| compound | space group | system | theory | remark | result |
|---|---|---|---|---|---|
| HfZrTiCN2 | Amm2 | - | DFT-PBE | - | average distance d_avg from Ti to the 6 nearest atoms 2.247 Å |
| orthorhombic bismuth selenide (100) surface | - | slab thickness = 11.7 Å | PBE+D3(BJ) | - | electron affinity (EA) 4.35 eV |
| cubic perovskite rubidium magnesium fluoride | Pm-3m | neutral rubidium vacancy, periodic cell with 40 atoms | DFT (r2SCAN) | - | total spin magnetic moment of the cell 1 Bohr magnetons; highest spin magnetic moment among all atomic sites 0.046 Bohr magnetons |
| ZnHgSeTe (11-20) surface | R3m | slab thickness = 8.5 Å | DFT (LDA) | - | average nearest-neighbor distance 2.503 Å; film thickness measured between the outermost atomic centers 7.463 Å; shortest interatomic distance 2.388 Å |
| YAuSe2 | P3m1 | - | DFT-PBE | - | cell volume per atom 27.9 Å³/atom |
| LuLaCO (11-20) surface | R3m | slab thickness = 7.1 Å | DFT-PBEsol | - | calculated minimum vertical band gap 0.733 eV |
| antifluorite diiridium phosphide (111) surface | - | slab thickness = 6.5 Å | RPBE | - | calculated band gap Eg 0.00 eV |
| Ge3Si2C | P3m1 | - | PBE+D3 | doubtful: it includes the strain energy of another functional's geometry | formation enthalpy 0.35 eV atom⁻¹ |